- N vacancy near the interface of a SiO₂ layer on the polar faces of GaN, N-face GaN(0001̄)/SiO₂, interface no. 2, 5.9 Å on the GaN side: HSE06 hybrid DFT (remark: one site in one model; a metastable level; an unsure charge correction; this method missed its lab check) ε(+3/+2) − E_VBM, GaN 0.72 eV
- C on Si's site near the interface of nitrided SiO2 on the polar faces of 4H-SiC, 0.9 Å into the amorphous SiO2 from interface 2, the C face, (000-1), of 4H-SiC against nitrided SiO2, at a site bonded to 1 C + 3 O: HSE06 hybrid DFT (remark: one site in one model; one charge is only metastable; includes a wider rearrangement of the stack; its depth differs with its charge; this method missed its lab check) Et − Ev (0/-1), a-SiO₂ 6.77 eV, conduction band minimum of amorphous SiO₂ minus the (0/-1) charge transition level 0.70 eV, Et − Ev (0/-2), 4H-SiC 3.49 eV, (0/-2) level below EC of 4H-SiC -0.36 eV, Et − Ev (0/-2), a-SiO₂ 5.77 eV, conduction band minimum of amorphous SiO₂ minus the (0/-2) charge transition level 1.71 eV
- beta-gallium(III) oxide, pair made of lithium incorporated on the gallium sublattice and hafnium incorporated on the gallium sublattice (Li_{Ga}–Hf_{Ga}), minimum-energy configuration at every charge state: DD-r2SCAN (remark: its two charges lie on unlike sites or axes; not checked against measurements) transition level ε(+1/0) measured from the VBM 1.66 eV, pressure coefficient of the (+1/0) transition level relative to the valence band maximum 3 meV/GPa, ∂(E_CBM − ε(+1/0))/∂P 42 meV/GPa
- amorphous indium gallium oxide with an atomic In:Ga ratio of 1:2, O atom (bonded to 1 In and 2 Ga; 3.63 Å from the defect) at an O vacancy (charge 0; the missing O was bonded to 3 In and 1 Ga; nearest metals In at 1.7 Å, Ga at 2.1 Å, In at 2.3 Å, In at 2.4 Å and Ga at 3.0 Å): r2SCAN meta-GGA (remark: not checked against measurements; a learned potential made the glass; with the core hole its sign may differ) initial-state ΔBE(O 1s) vs. the O mean in the defect-free film 0.67 eV, initial-state ΔBE(O 1s) vs. the same atom without the defect 0.24 eV